Calculated properties

ordered Zr0.5Ti0.5SSe (#164), Bi-for-Se substitution (BiSe), 1-in-8 replacement / PBE+D3(BJ) / density of electronic states g(E) within roughly 0.4 eV on either side of the Fermi level: 0.414 states/eV per atom
ordered K0.5Na1.5Ga3 (#107) / PET-MAD-S 1.6 (machine-learned potential) / formation energy from the elements: -0.2 eV per atom
tungsten mononitride (WN) (#194), (10-10) surface plane, thickness t = 9.8 Å / MACE-MPA-0 (machine-learned potential) / E_surf: 1.7 J m-2
Al2 Cu1 (#164), Sn-for-Al substitution (SnAl), +2% equibiaxial strain in (0001) ∥ cubic {111}, replacing 1 in every 18 / PET-OMAD-S (machine-learned potential) / substitutional energy: 0.5 eV
OsSe2 (Pa-3), (001) surface, 8.9 Å film / DFT (PBE) (remark: doubtful: it includes the strain energy of another functional's geometry) / E_surf: 1.1 J m-2
ordered Sn0.25Si0.75 (#11), Bi-for-Sn substitution (BiSn), 1-in-8 replacement / DFT (PBE) / density of electronic states g(E) within roughly 0.4 eV on either side of the Fermi level: 0.223 states/eV per atom
4H-lead iodide, atomically thin sheet, layer count 1 / r²SCAN+rVV10 / formation energy from the elements: -0.9 eV per atom
alpha-quartz SiO2 (P3221), (0001) surface, 9.1 Å film / DFT (PBE) / conduction band minimum below the vacuum level: 4.6 eV; vs experiment: SiO2 (amorphous): electron affinity = 0.9 eV (300 K, approximate)
HfZr2SnSe8 (C2/m) / PBE+D3(BJ) / average layer-to-layer distance: 6.042 Å
ordered NiGe0.25Si0.75 (#146), Ag-for-Ni substitution (AgNi) (next to 1 Ge, 6 Ni and 6 Si), 1-in-16 replacement / r²SCAN+rVV10 (remark: doubtful: it includes the strain energy of another functional's geometry) / substitutional energy: 2.7 eV
SnGeSb4Te8, Pb substituting for Sb (site 3 of 4) in a sheet, 12.5% Pb / DFT-LDA / distance between the outermost atomic planes: 11.02 Å / average distance from the impurity site to the 6 nearest atoms: 3.133 Å / relative variation of the area per atom: 0.129 %
ordered ScIn0.5Ga0.5O3 (#146), neutral Sc vacancy (VSc) (site 2 of 2), supercell size: 40 atoms / DFT (PBEsol) / total magnetic moment per cell: 3 μB / largest local magnetic moment (spin contribution): 0.441 μB